Q: What does PBEsol on rescaled r2SCAN geometries (VASP) give for tellurium on an arsenic site at an antiphase domain boundary lying on (110) in gallium arsenide (GaAs) (F-43m) (after in-plane rigid-body translation from the ideal structure, charge state +1, relative to the same site in the bulk) (remark: not checked against measurements)?
A: The E_seg (1.1 Å from the fault midplane, coordinated by 1 As + 3 Ga) is 0.171 eV, the relative energy of the site adjacent to 4 gallium atoms at a distance of 3.0 Å from the middle of the fault is 0.004 eV and the relative energy of the site adjacent to 4 gallium atoms at a distance of 5.0 Å from the middle of the fault is 0.002 eV.

Task: estimate the PBEsol on rescaled r2SCAN geometries (VASP) result for interstitial platinum at an intrinsic stacking fault on the (111) plane of germanium (Ge) (Fd-3m) (0 charge state, referenced to its preferred site in the bulk) (remark: not checked against measurements).
Answer: relative energy of the site adjacent to 6 germanium atoms at a distance of 0.0 Å from the middle of the fault -0.315 eV

Q: What does HSE06 on r2SCAN geometries (VASP) give for substitutional O on the Si site at the (4,1) stacking fault on the (0001) plane in silicon carbide (SiC) (P6₃mc) (4H host, Zhdanov sequence running toward the Si-terminated surface, 0 charge state, energy zero at its bulk hexagonal site) (remark: not checked against measurements)?
A: The site energy at 0.3 Å from the fault center toward the cation face (cubic stacking) is 0.004 eV, the site energy E_site in cubic (ABC) stacking at a distance of 2.2 Å from the central plane of the fault in the anion-face direction is 0.013 eV and the E_seg (hexagonal stacking, 2.8 Å from the fault midplane toward the cation face) is -0.012 eV.

Task: estimate the HSE06 on r2SCAN geometries (VASP) result for carbon replacing silicon at the intrinsic stacking fault on the (111) plane in silicon (Si) (Fd-3m) (charge state 0, relative to its bulk site) (remark: not checked against measurements).
Answer: E_seg (hexagonal stacking, 0.4 Å from the fault midplane) 0.043 eV, E_seg (hexagonal stacking, 2.8 Å from the fault midplane) 0.061 eV and site energy at 3.6 Å from the fault center (cubic stacking) 0.000 eV

Q: What does r2SCAN (VASP) give for tin replacing aluminum at the intrinsic stacking fault on the (111) plane in aluminum phosphide (AlP) (F-43m) (charge state +1, relative to its bulk site on the lower-energy side of the polar fault) (remark: not checked against measurements; uncertain by about 0.005 eV from the potential step across the fault)?
A: The E_seg (hexagonal stacking, 0.4 Å from the fault midplane toward the cation face) is 0.035 eV, the segregation energy E_seg (negative if favourable) in locally hexagonal stacking, 2.8 Å from the fault centre on the anion-face side is 0.049 eV, the site energy at 3.6 Å from the fault center toward the cation face (cubic stacking) is 0.019 eV, the site energy E_site in cubic (ABC) stacking at a distance of 5.9 Å from the central plane of the fault in the anion-face direction is 0.069 eV and the site energy at 9.9 Å from the fault center toward the cation face (cubic stacking) is -0.001 eV.